HfZr7O12S4 (#4)
functional: r²SCAN
magnetic moment: 0.00 μB per atom

calcium tin nitride CaSnN2 (#227)
functional: r²SCAN
magnetic moment: 0.00 μB per atom

AgCd4P11 (F-43m)
functional: r²SCAN+rVV10
magnetic moment: 0.00 μB per atom

LiHf3N4 (Pm-3m)
functional: r²SCAN
magnetic moment: 0.00 μB per atom

rhenium silicide Re5Si3 (#140)
functional: LDA
magnetic moment: 0.00 μB per atom

YbIr4Ge2P10 (#12)
functional: r²SCAN
magnetic moment: 0.00 μB per atom

GaGeCN (P3m1)
functional: r²SCAN
magnetic moment: 0.00 μB per atom

PtGeO4 (#10)
functional: r²SCAN
magnetic moment: 0.00 μB per atom

zirconium titanium oxide Zr2TiO6 (#14)
functional: r²SCAN
magnetic moment: 0.00 μB per atom

Sn5P12S5 (#4)
functional: r²SCAN+rVV10
magnetic moment: 0.00 μB per atom

hafnium thallium oxide Hf6Tl2O (#225)
functional: r²SCAN
magnetic moment: 0.00 μB per atom

Au3Sn4SiP6 (I-42m)
functional: r²SCAN+rVV10
magnetic moment: 0.00 μB per atom

MgMoO4 (P-1)
functional: HSE
magnetic moment: 0.00 μB per atom

K2CuV2O7 (P-421m)
functional: r²SCAN+rVV10
magnetic moment: 0.00 μB per atom

LiFe2Ga2RhO8 (P43212)
functional: r²SCAN+U
magnetic moment: 0.00 μB per atom

WIr2 intermetallic (#63)
functional: r²SCAN
magnetic moment: 0.00 μB per atom

copper arsenide Cu3As (#59)
functional: r²SCAN
magnetic moment: 0.00 μB per atom

cesium barium antimonide CsBaSb (#189)
functional: r²SCAN
magnetic moment: 0.00 μB per atom

yttrium beryllium vanadium oxide YBeVO4 (#62)
functional: r²SCAN
magnetic moment: 0.00 μB per atom

Li8Cu8B9C30N9I16 (#3)
functional: r²SCAN+rVV10
magnetic moment: 0.00 μB per atom

ZnGaAl2 intermetallic (#160)
functional: r²SCAN+rVV10
magnetic moment: 0.00 μB per atom

lutetium silver telluride LuAg3Te3 (#162)
functional: r²SCAN+rVV10
magnetic moment: 0.00 μB per atom

ScAl2V8(BO3)11 (#155)
functional: r²SCAN
remark: the magnetic order is undecided
magnetic moment: 0.29 μB per atom

V2RuSi (Ama2)
functional: r²SCAN
magnetic moment: 0.00 μB per atom